| Compound | Method | Remark | Energy per unit area to cleave the defect-free crystal along the boundary planes [J/m2] |
|---|---|---|---|
| (30-32)[1-210] symmetric tilt grain boundary in hcp Hf | r2SCAN | not checked against measurements | 4.00 |
| Σ41 (540)[001] symmetric tilt grain boundary in CsCl-type IrAl | r2SCAN | not checked against measurements | 4.30 |